Calculated properties

| formula | space group | system | theory | remark | result |
|---|---|---|---|---|---|
| GeSb2Se2Te2 | R3m | sheet, 1 layer | r2SCAN+rVV10 | doubtful | electron affinity 4.9 eV |
| MgCu2O4 | C2/c | neutral Mg vacancy, 28-atom cell | GGA-PBE | doubtful | calculated gap between filled and empty levels 0.000 eV |